DFT results

C2Ga2Mo3Ti [P3m1, No. 156] was studied in DFT (r2SCAN), where its formation energy from the elements equals -0.38 eV atom⁻¹.